DFT results

| formula | space group | system | method | reciprocal of the direction-averaged inverse hole effective mass [mₑ] |
|---|---|---|---|---|
| rhombohedral BiAlO3 | R3c, #161 | -1% (0001) biaxial strain | RPBE | 1.465 |